interstitial H near the interface of monoclinic HfO2(001) on amorphous SiO2, 3.4 Å into the amorphous SiO2 from interface 2, bonded to 1 O at charge +1, bonded to 1 Si at charge -1 by HSE06 hybrid DFT (remark: one site in one model; shallow levels aren't counted; its depth differs with its charge) → favored charge state at E_F = E_V of monoclinic HfO2 1 e, lowest-energy charge state with E_F at the CBM of monoclinic HfO2 -1 e